formula & system & functional & remark & stable charge across the gap of SnO [e] \\
\hline
regular Sn-Al bond near the interface of amorphous Al2O3 on SnO(001) & distance from interface 1 into the SnO: 0.7 Å & HISS & one site in one model; shallow levels aren't counted & 0.00 \\